Simulation summary

When P in place of Ti at the coincidence-lattice heterointerface of C54 TiSi₂(001) and Ta-terminated WC-type TaN(0001) (1 solute per 1.38 nm², 7:19 surface-cell coincidence, twist 4.2°, TaN strain -1.2% and -1.8%, axes set so that a < b < c) is calculated with PBEsol (remark: the same calculation in r2SCAN missed its lab check; an idealized interface, with no sites tried inside the TaN; may depend strongly on the coverage; the conductor would break within itself first), the Rice-Wang embrittlement energy per solute atom, signed negative for embrittlers and positive for cohesion enhancers, solute ending up on the TiSi₂ fracture surface is -0.47 eV.